First-principles data

Task: estimate the r²SCAN result for H in an interstitial position paired with a N-for-C substitution in 3C-silicon carbide (3C polytype, charge 0, C2v symmetry, atom: the defect's N, with 4 Si and 1 H as neighbours).
Answer: single-atom (Einstein) wavenumber (stiffest axis, with all other atoms held) 643 cm-1, single-atom (Einstein) wavenumber (middle axis, with all other atoms held) 641 cm-1 and single-atom (Einstein) wavenumber (softest axis, with all other atoms held) 559 cm-1

Q: What does HSE06 at r²SCAN's lattice give for S at a substitutional site paired with O at a substitutional site in cubic diamond (carbon) (charge +1, Cs symmetry, atom: the defect's O, with 2 C as neighbours)?
A: The single-atom (Einstein) wavenumber (stiffest axis, with all other atoms held) is 967 cm-1.

Task: estimate the HSE06 at r²SCAN's lattice result for C on B's site next to O on N's site in BN (F-43m) (charge -1, Cs symmetry, atom: the defect's C, with 2 N and 1 B as neighbours).
Answer: single-atom (Einstein) wavenumber (stiffest axis, with all other atoms held) 1071 cm-1